Simulation summary

Formula & System & Method & Remark & Result \\
\hline
H-adsorbed Si(100) (θ = 8.5 H/nm², clean starting surface: p(2×2), buckled dimers) & reaction 1/2 H2(g) → H(surface), 1.18 nm² surface cell & RPBE//r²SCAN+rVV10 & r2SCAN+rVV10 missed its lab check on metals; a rebuilt layer, which a real surface needn't reach & ΔE$_{r}$ averaged over coverage from 0 to this value -0.69 eV; mean reaction energy between 6.8 nm⁻² and this coverage 0.04 eV \\
hydroxylated wurtzite ZnO(0001), with 5.6 bridging OH per nm², after replacing 0.9 OH per nm² by F & reaction OH(surface) + HF(g) → F(surface) + H2O(g), 1.08 nm² cell & r²SCAN+rVV10 & not checked against measurements; the polar slab has an unscreened field & ΔE$_{r}$ averaged over coverage from 0 to this value -0.45 eV \\
InP(110) surface carrying 8.2 adsorbed chlorine atoms per nm², with no adsorbates beforehand & reaction 1/2 Cl2(g) → Cl(surface), 1.47 nm² surface cell & RPBE//r²SCAN+rVV10 & r2SCAN+rVV10 missed its lab check on metals; a rebuilt layer, which a real surface needn't reach & ΔE$_{r}$ averaged over coverage from 0 to this value -1.34 eV; mean reaction energy between 5.4 nm⁻² and this coverage -0.99 eV \\
diamond(100)(2×1) + 4.0 O/nm², adsorbed on the bare symmetric-dimer surface & reaction O(g) → O(surface), 1.01 nm² surface cell & r²SCAN+rVV10 & this method missed its lab check on metals; a rebuilt layer, which a real surface needn't reach; its electronic state is in doubt; r2SCAN+rVV10's magnetism here may be an artefact & ΔE$_{r}$ averaged over coverage from 0 to this value -5.74 eV \\
Mo(100) surface carrying 10.1 adsorbed fluorine atoms per nm², with no termination before adsorption & reaction 1/2 F2(g) → F(surface), 0.79 nm² surface cell & rev-vdW-DF2//r²SCAN+rVV10 & r2SCAN+rVV10 missed its lab check; r2SCAN+rVV10's magnetism here may be an artefact & ΔE$_{r}$ averaged over coverage from 0 to this value -4.29 eV; mean reaction energy between 7.6 nm⁻² and this coverage -4.16 eV \\
rearranged form of fluorinated β-Ga2O3(010), with terminal F and bridging F, after replacing 2.9 O per nm² by 2 F each & reaction O(surface) + F2(g) → 2 F(surface) + 1/2 O2(g), 1.37 nm² cell & rev-vdW-DF2//r²SCAN+rVV10 & not checked against measurements; a rebuilt layer, which a real surface needn't reach & ΔE$_{r}$ averaged over coverage from 0 to this value -3.86 eV \\
F-modified α-Al$_{2}$O$_{3}$(0001) with 15.3 nm⁻² bridge-bonded F, after 2:1 F-for-O substitution of 4.4 O nm⁻² & reaction O(surface) + F2(g) → 2 F(surface) + 1/2 O2(g), 1.37 nm² surface cell & rev-vdW-DF2//r²SCAN+rVV10 & not checked against measurements; a rebuilt layer, which a real surface needn't reach & ΔE$_{r}$ averaged over coverage from 0 to this value -3.65 eV \\
TiN(100) surface carrying 11.2 adsorbed chlorine atoms per nm², with no adsorbates beforehand & reaction HCl(g) → Cl(surface) + 1/2 H2(g), 0.71 nm² surface cell & RPBE//r²SCAN+rVV10 & not checked against measurements; a rebuilt layer, which a real surface needn't reach & ΔE$_{r}$ averaged over coverage from 0 to this value -0.47 eV \\
initially bare Cu(111), after adsorbing 18.2 Br per nm² & reaction HBr(g) → Br(surface) + 1/2 H2(g), 0.66 nm² cell & rev-vdW-DF2//r²SCAN+rVV10 & r2SCAN+rVV10 missed its lab check; a rebuilt layer, which a real surface needn't reach & ΔE$_{r}$ averaged over coverage from 0 to this value -0.51 eV \\
initially bare amorphous InGaZnO$_{4}$ slab with 7.7 O/nm² removed and 2 F added in place of each & reaction O(surface) + F2(g) → 2 F(surface) + 1/2 O2(g), 1.16 nm² surface cell & RPBE//r²SCAN+rVV10 & not checked against measurements; a rebuilt layer, which a real surface needn't reach; one patch of a glass that a learned potential made & ΔE$_{r}$ averaged over coverage from 0 to this value -4.19 eV \\
Br-substituted anatase TiO$_{2}$(101), with 3.4 O/nm² of the initially bare surface replaced by 2 Br per O & reaction O(surface) + Br2(g) → 2 Br(surface) + 1/2 O2(g), 1.16 nm² surface cell & RPBE//r²SCAN+rVV10 & not checked against measurements & ΔE$_{r}$ averaged over coverage from 0 to this value 1.35 eV \\
a-HfO$_{2}$ (initially 6.7 OH/nm²) with 6.7 OH/nm² replaced by Cl & reaction OH(surface) + HCl(g) → Cl(surface) + H2O(g), 1.20 nm² surface cell & RPBE//r²SCAN+rVV10 & not checked against measurements; a rebuilt layer, which a real surface needn't reach; one patch of a glass that a learned potential made & ΔE$_{r}$ averaged over coverage from 0 to this value -0.05 eV; mean reaction energy between 5.0 nm⁻² and this coverage 0.50 eV \\
(0001) face of β-Si$_{3}$N$_{4}$, starting from 6.0 F nm⁻² and 6.0 NH nm⁻², following replacement of 4.0 N nm⁻² at a ratio of 3 F per N & reaction N(surface) + 3/2 F2(g) → 3 F(surface) + 1/2 N2(g), 1.50 nm² surface cell & r²SCAN+rVV10 & not checked against measurements; a rebuilt layer, which a real surface needn't reach & ΔE$_{r}$ averaged over coverage from 0 to this value -10.50 eV \\
initially bare Ir(111), after adsorbing 5.2 N per nm² & reaction 1/2 N2(g) → N(surface), 0.76 nm² cell & RPBE//r²SCAN+rVV10 & r2SCAN+rVV10 missed its lab check & ΔE$_{r}$ averaged over coverage from 0 to this value 0.30 eV; mean reaction energy between 3.9 nm⁻² and this coverage 0.42 eV \\
NiAl(110) surface carrying 8.7 adsorbed sulfur atoms per nm², with no adsorbates beforehand & reaction H2S(g) → S(surface) + H2(g), 0.92 nm² surface cell & RPBE//r²SCAN+rVV10 & r2SCAN+rVV10 missed its lab check; a rebuilt layer, which a real surface needn't reach & ΔE$_{r}$ averaged over coverage from 0 to this value -0.85 eV \\
initially bare MgO(100) after substitution of 0.7 O per nm², each by 2 Cl & reaction O(surface) + Cl2(g) → 2 Cl(surface) + 1/2 O2(g), 1.41 nm² surface cell & r²SCAN+rVV10 & not checked against measurements & ΔE$_{r}$ averaged over coverage from 0 to this value -0.32 eV \\
RuAl(110) surface carrying 16.0 adsorbed fluorine atoms per nm², with no adsorbates beforehand & reaction 1/2 F2(g) → F(surface), 1.00 nm² surface cell & rev-vdW-DF2//r²SCAN+rVV10 & r2SCAN+rVV10 missed its lab check; a rebuilt layer, which a real surface needn't reach; r2SCAN+rVV10's magnetism here may be an artefact & ΔE$_{r}$ averaged over coverage from 0 to this value -4.03 eV; mean reaction energy between 12.0 nm⁻² and this coverage -3.90 eV \\
Al(110) surface carrying 13.3 adsorbed iodine atoms per nm², with no termination before adsorption & reaction HI(g) → I(surface) + 1/2 H2(g), 0.90 nm² surface cell & r²SCAN+rVV10 & this method missed its lab check; a rebuilt layer, which a real surface needn't reach & ΔE$_{r}$ averaged over coverage from 0 to this value -1.16 eV \\
originally adsorbate-free bixbyite In$_{2}$O$_{3}$(111) following oxygen-to-fluorine exchange (1.7 O removed per nm², 2 F added per O removed) & reaction O(surface) + F2(g) → 2 F(surface) + 1/2 O2(g), 1.78 nm² surface cell & rev-vdW-DF2//r²SCAN+rVV10 & not checked against measurements & ΔE$_{r}$ averaged over coverage from 0 to this value -4.92 eV \\
Ru(0001) surface carrying 11.9 adsorbed chlorine atoms per nm², with no termination before adsorption & reaction HCl(g) → Cl(surface) + 1/2 H2(g), 0.76 nm² surface cell & rev-vdW-DF2//r²SCAN+rVV10 & r2SCAN+rVV10 missed its lab check & ΔE$_{r}$ averaged over coverage from 0 to this value -0.98 eV \\
hydroxylated rutile SnO2(110), with 4.7 terminal OH and 4.7 bridging OH per nm², after replacing 7.0 OH per nm² by Cl & reaction OH(surface) + 1/2 Cl2(g) → Cl(surface) + 1/2 O2(g) + 1/2 H2(g), 1.29 nm² cell & HSE06//r²SCAN+rVV10 & not checked against measurements; sensitive to the slab's thickness & ΔE$_{r}$ averaged over coverage from 0 to this value 1.52 eV \\
AlN(10-10), with one OH on each top Al and one H on each top N, after adsorbing 8.6 HCl per nm² & reaction HCl(g) → HCl(surface, split or whole), 0.93 nm² surface cell & r²SCAN+rVV10 & not checked against measurements; a rebuilt layer, which a real surface needn't reach; the starting surface has a lower form & ΔE$_{r}$ averaged over coverage from 0 to this value -1.12 eV; mean reaction energy between 6.5 nm⁻² and this coverage -0.62 eV \\
rearranged form of bare C54-TiSi2(001), after adsorbing 23.0 H per nm² & reaction H(g) → H(surface), 1.57 nm² surface cell & RPBE//r²SCAN+rVV10 & not checked against measurements; a rebuilt layer, which a real surface needn't reach & ΔE$_{r}$ averaged over coverage from 0 to this value -2.27 eV \\
α-cristobalite SiO$_{2}$(101) with 4.9 single silanols per nm², after replacing 0.6 OH per nm² by Cl & reaction OH(surface) + 1/2 Cl2(g) → Cl(surface) + 1/2 O2(g) + 1/2 H2(g), 1.63 nm² surface cell & RPBE//r²SCAN+rVV10 & not checked against measurements & ΔE$_{r}$ averaged over coverage from 0 to this value 1.58 eV \\
Pt(111) surface carrying 7.5 adsorbed iodine atoms per nm², with no termination before adsorption & reaction I(g) → I(surface), 0.80 nm² surface cell & rev-vdW-DF2//r²SCAN+rVV10 & r2SCAN+rVV10 missed its lab check; a rebuilt layer, which a real surface needn't reach; r2SCAN+rVV10's magnetism here may be an artefact & ΔE$_{r}$ averaged over coverage from 0 to this value -2.36 eV \\
slab of GaN(0001) passivated with OH on ¾ of its uppermost Ga atoms and H$_{2}$O on the remaining ¼, after one-for-one replacement of OH by F to a coverage of 8.6 F/nm² & reaction OH(surface) + 1/2 F2(g) → F(surface) + 1/2 O2(g) + 1/2 H2(g), 1.05 nm² surface cell & r²SCAN+rVV10 & not checked against measurements; the polar slab has an unscreened field; the starting surface has a lower form & ΔE$_{r}$ averaged over coverage from 0 to this value -0.53 eV \\
initially bare Ge(100), with buckled dimers (p(2×2)), after adsorbing 6.3 F per nm² & reaction 1/2 F2(g) → F(surface), 1.28 nm² cell & RPBE//r²SCAN+rVV10 & r2SCAN+rVV10 missed its lab check on metals & ΔE$_{r}$ averaged over coverage from 0 to this value -3.28 eV; mean reaction energy between 4.7 nm⁻² and this coverage -3.18 eV \\